DFT results

At the HSE06 on r²SCAN+rVV10 geometries level, zinc blende ZnS with Cd on 25% of the cation sites (stress-free, one quasi-random Zn36Cd12S48 cell) (remark: this method missed its lab check) shows a calculated band gap (counting any defect levels) of 3.0 eV.

According to HSE06 on r²SCAN+rVV10 geometries, AlN, layered hexagonal, buckling suppressed by constraint, Zr dopant on 6.25% and compensating V_cation on 2.08% of cation sites (wz (0001) in-plane lattice, ε_∥ = +1%, 1 SQS, Al44Zr3N48) (remark: this method missed its lab check) has a calculated band gap (counting any defect levels) of 3.6 eV.

According to HSE06 on r²SCAN+rVV10 geometries, ZrO2 (polar orthorhombic Pca2₁) doped with Y on 12.5% of the cation sublattice and charge-balanced by vacancies on 3.12% of O sites (ε_xx = ε_yy = +2% referred to the polar phase's (001) plane, this phase's own lowest-energy orientation, one SQS realization, Zr28Y4O62) (remark: not checked against measurements) has a calculated band gap (counting any defect levels) of 5.0 eV.

At the HSE06 on r²SCAN+rVV10 geometries level, the AbbA CbbC-stacked GaSe-type In2SSe bilayer, upper layer Se-In-In-S and lower layer S-In-In-Se from the bottom (anion positions in capital letters, lowest atomic plane first) (remark: not checked against measurements) shows a calculated band gap of 2.0 eV.

According to HSE06, polar orthorhombic (Pca21) HfO2 with Al on 3.12% of the cation sites and H on 1.56% of the anion sites (stress-free, one quasi-random Hf31AlO63H cell) (remark: not checked against measurements) has a calculated band gap (counting any defect levels) of 5.9 eV.

According to HSE06 on r²SCAN+rVV10 geometries, magnesium-doped zinc blende BeO, 50 at.% on the cation sublattice (stress-free, Be24Mg24O48 SQS supercell, one configuration) (remark: this method missed its lab check) has a calculated band gap (counting any defect levels) of 6.3 eV.

At the optB86b-vdW level, a bilayer of WSiGeN4 (N-Si-N-W-N-Ge-N from the bottom) on WSiGeN4 (N-Ge-N-W-N-Si-N from the bottom) in AbBcBbA CbBaBbC stacking (anion positions in capital letters, lowest atomic plane first) (remark: not checked against measurements) shows a calculated band gap of 1.7 eV.

According to PBEsol, non-polar orthorhombic (Pbcn) HfO2 with La on 12.5% of the cation sites and compensating vacancies on 3.12% of the O sites, with the dopants filling adjacent cation planes in turn, normal to the polar phase's c axis (stress-free, Hf28La4O62 cell) (remark: not checked against measurements) has a calculated band gap (counting any defect levels) of 3.5 eV.